Calculated properties

hydrogenated amorphous silicon carbonitride (SiCN:H) with 21% H (modelled as Si46N32C26H28), one NH3 molecule, at one cell's bottleneck, in a ring of 7 Si, 2 C and 5 N atoms, centred 1.33 Å from the nearest atom of the undisturbed glass, closest contact H to H 1.70 Å, at the transition state; r²SCAN+rVV10 (remark: the glass is a bond-switching model; bonds of the glass change; for the intact gas, which may also react with the glass; counted from a lower form of the glass; a lower path may be missing); net molecular charge (Bader): -0.02 e; maximum bond length in the molecule: 1.020 angstrom; maximum displacement d_max of any glass atom: 1.62 angstrom; strain energy stored in the glass: 1.31 eV
gaseous PdMe, name: methylpalladium; binary-encounter-Bethe (BEB) theory on G0W0 levels//ωB97X-D3(BJ) (remark: not checked against measurements); rate coefficient for ionization by electron impact (Maxwell–Boltzmann distribution, k_BT_e = 2 eV): 7.2e-16 m³/s; rate coefficient for ionization by electron impact (Maxwell–Boltzmann distribution, k_BT_e = 3 eV): 4.4e-15 m³/s; rate coefficient for ionization by electron impact (Maxwell–Boltzmann distribution, k_BT_e = 5 eV): 2.2e-14 m³/s; rate coefficient for ionization by electron impact (Maxwell–Boltzmann distribution, k_BT_e = 10 eV): 9.3e-14 m³/s
monoclinic ZrO2, Tc_Zr center, charge -1, spin 1, about C1 symmetry, nucleus: O with 3 Zr at 2.13 to 2.25 Å and 1 Tc at 2.22 Å, 2.22 Å from the atom with the most spin; DFT-HSE06; isotropic ¹⁷O hyperfine constant A_iso: -5.77 MHz; electron–nuclear dipolar coupling constant T for ¹⁷O (A∥ = A_iso + 2T): -1.92 MHz; eQV_zz/h at the ¹⁷O nucleus: -1.47 MHz; η: 0.62; net spin within the atom's Voronoi cell: 0.027 electrons; N_s↑ − N_s↓ in the atom's PAW sphere: 0.001 electrons
diamond-cubic Ge [Fd-3m], Co on Ge's site, at the measured lattice, charge 0, spin 1/2, about C3v symmetry, nucleus: Ge with 4 Ge at 2.45 to 2.47 Å, 3.97 Å from the atom with the most spin, mean of 6 alike; DFT-HSE06 (remark: may be spin-contaminated); net spin within the atom's Voronoi cell: -0.024 electrons; N_s↑ − N_s↓ in the atom's PAW sphere: 0.001 electrons; spin-up minus spin-down p occupation in the atom's PAW sphere: -0.015 electrons; integrated d spin density inside the atomic PAW sphere: -0.001 electrons
amorphous Ga-Zn oxide (Ga:Zn = 1:1), O atom (bonded to 2 Ga and 1 Zn; 3.21 Å from the defect) at interstitial H (charge -1; as H on metal; nearest metals Zn at 1.6 Å, Zn at 1.8 Å, Ga at 2.8 Å, Zn at 2.9 Å and Zn at 2.9 Å); DFT-r2SCAN (remark: not checked against measurements; a learned potential made the glass; usually not the lowest form at this charge; without the cell's charged background, about 0.2 eV higher per unit of positive charge; with the core hole its sign may differ); ΔE_B(O 1s, initial state) with respect to the pristine-film O average: -0.86 eV; initial-state contribution to the O 1s binding energy shift, referenced to the same atom with no defect present: -0.02 eV
amorphous In-Ga oxide (In:Ga = 1:2), O atom (neighbours Ga at 1.86 Å (which has 4 O), Ga at 1.86 Å (4 O), In at 2.19 Å (5 O); 3.72 Å from the defect) at an O vacancy (charge 0; the missing O was bonded to 1 In and 2 Ga; nearest metals Ga at 1.6 Å, In at 1.7 Å, Ga at 1.9 Å, Ga at 3.0 Å and Ga at 3.4 Å); HSE06 ΔSCF on r²SCAN geometries (remark: not checked against measurements; a learned potential made the glass); O 1s XPS binding energy shift vs. the mean over O atoms in the defect-free film: 0.29 eV
2H-AlN, O_N-Ca_Al, charge +1, spin 1/2, about C1 symmetry, nucleus: Al with 4 N at 1.86 to 1.94 Å, 1.94 Å from the atom with the most spin; DFT-HSE06; aluminum-27 nuclear quadrupole coupling eQV_zz/h: 9.26 MHz; η: 0.49; net spin within the atom's Voronoi cell: -0.001 electrons; N_s↑ − N_s↓ in the atom's PAW sphere: -0.002 electrons; spin-up minus spin-down p occupation in the atom's PAW sphere: -0.005 electrons; integrated d spin density inside the atomic PAW sphere: 0.003 electrons
InGaZnO4 [P2/m], V_In-N_O, Ga and Zn ordered in rows, charge -1, spin 1/2, on the In site with 6 O at a mean 2.19 Å and the O site with 1 Ga and 3 In at a mean 2.15 Å, about C1 symmetry, nucleus: Zn with 4 O at 1.93 to 2.10 Å, 2.92 Å from the atom with the most spin; r²SCAN on HSE06 geometries (remark: this charge is never the stable one; the isotropic part lacks core polarization); a_iso(⁶⁷Zn): -2.03 MHz; ⁶⁷Zn dipolar hyperfine coupling T (A∥ = a_iso + 2T): 0.35 MHz
Al2Sc [Fd-3m], unsupported (111) film with a thickness of 1.09 nm, made, 9-atomic-layer slab, Al-terminated on both sides, unrelaxed spacing of 1.64 Å to the subsurface Sc layer; DFT-r2SCAN; density of states at the Fermi level: 0.549 states/(eV atom)
pristine Ag(111), surface Ag atom (bonded to H and 9 Ag, and to N of the adsorbate; 0.1 Å above the adsorbate-free surface's top heavy atom) beside the adsorbed product of the step N2H4 → NHNH2* + H* (N2H4 dissociates at a bond to H), surface concentration Γ = 0.87 nm⁻²; r²SCAN+rVV10 (remark: the product may have lower forms); bond distance R(Ag–H): 1.99 angstrom; length of the shortest silver–silver bond: 2.83 angstrom; maximum bond distance r_max(Ag–Ag): 3.09 angstrom; length of the Ag-N bond to the adsorbed species: 2.27 angstrom
ZnF2(110), reaction Zn(acnac)* + F* + Hacnac(g) → Zn(acnac)2* + HF(g) (acnac = 4-iminopent-2-en-2-olate) at a top Zn atom (originally bonded to 5 F), 1.65 nm² cell; rev-vdW-DF2//r²SCAN+rVV10 (remark: not checked against measurements; a state may be metastable); energy of reaction for ligand uptake: 0.60 eV
amorphous Si3N4 surface terminated with 4.3 NH2 and 4.3 NH per nm², etch step (*N)2(*NH)Si(OH) + H2O(g) + H2O(g) → (*N)2Si(OH)2···*NH2 + H2O(g) (H2O adding across the Si-N back bond (to *NH), with a second H2O as the proton's relay), Si with O at 1.64 Å and N at 1.71, 1.79 and 1.86 Å in the initial state, 1.16 nm² per cell; RPBE//r²SCAN+rVV10 (remark: not checked against measurements; its edge-sharing tetrahedra may be unusually reactive; one patch of a glass that a learned potential made; one site of one small amorphous model; other bonds change too; the surface is metastable, as it has a lower form); overall reaction energy (isolated reactants to isolated products): -2.10 eV; adsorbed product complex energy with respect to the isolated reactants: -2.31 eV; energy required to desorb the volatile reaction product: 0.21 eV
F on O's site in amorphous In-Zn oxide (In:Zn = 1:2), mean over sites; DD-PBE0 + transition-state theory with r²SCAN prefactors (remark: a learned potential made the glass; not checked against measurements; a lower hop is often missed; one hop doesn't show how mobile it is); log10 k_hop for F relocating by its lowest-barrier hop, k in s⁻¹, q = +1, 100 °C: -2.9; log10 k_hop for F relocating by its lowest-barrier hop, k in s⁻¹, q = +1, 250 °C: 1.7; log10 k_hop for F relocating by its lowest-barrier hop, k in s⁻¹, q = +1, 400 °C: 4.2
cubic BN (F-43m) doped with Be on 6.25% of the B sites (5.3×10²¹ cm⁻³), periodic dopants in the neutral charge state, lattice vectors of the r2SCAN-relaxed undoped host, spin-orbit effects omitted; HSE06 on r²SCAN geometries (remark: not checked against measurements); band velocity at the Fermi surface normalized to the undoped band's (corrected for the dopant array's band folding): 0.98; Bloch character of the unfolded band at the Fermi energy: 84 %; Be-projected weight of the band at E_F: 4.0 %; band weight on replaced host atom (undoped, at FS): 1.1 %
wurtzite GaN, V_Ga-Ge_Ga, N↑ − N↓ equivalent to 3 μB at q = +1 and 2 μB at q = 0; DFT-HSE06 (remark: the spin is unsure; such values missed their lab check); relaxation energy in charge state +1, from the equilibrium geometry of charge state 0: 0.57 eV; Huang–Rhys factor for lattice relaxation after the charge-state change 0 → +1, evaluated in charge state +1: 14; accepting-mode phonon energy ħΩ for charge state +1, along the +1/0 configuration coordinate: 34 meV; relaxation energy in charge state 0, from the equilibrium geometry of charge state +1: 0.48 eV; Huang–Rhys factor for lattice relaxation after the charge-state change +1 → 0, evaluated in charge state 0: 12; accepting-mode phonon energy ħΩ for charge state 0, along the +1/0 configuration coordinate: 34 meV
reaction Ir(EtCp)(cod)* → Ir(cod)* + (EtCp)* on Ir(211), cod: 1,5-cyclooctadiene; optB88-vdW//rev-vdW-DF2 (remark: the same calculation in rev-vdW-DF2 missed its lab check; an adsorbate's ring lies on the surface, and has nearly left its metal); forward barrier E_a,fwd, referenced to the adsorbed reactant: 0.53 eV